Calculated properties

DFT (LDA) gives Ga substituting for Pt in FePtNi (P3m1) (25% Ga) a mean density of states in a window of roughly ±0.4 eV centred on EF of 0.991 states/eV per atom, a spin polarisation near the Fermi level of -39.79 %, a net μ_spin per cell of 13.66 μ_B and a largest single-site spin moment (m_max) of 2.634 μ_B.
MS2 gives D023 HfAl3 (I4/mmm) a mean density of states in a window of roughly ±0.4 eV centred on EF of 0.272 states/eV per atom.
DFT-PBE predicts that Hf4ZrTiN4 (#6) has a mean density of states in a window of roughly ±0.4 eV centred on EF of 0.411 states/eV per atom and an alloy formation enthalpy from the P2/m parent compounds Hf2ZrN2 and Hf2TiN2 of 12.13 meV per atom.
DFT-PBEsol gives Pb2ZrNbO6 (P4/m) a mean density of states in a window of roughly ±0.4 eV centred on EF of 0.319 states/eV per atom.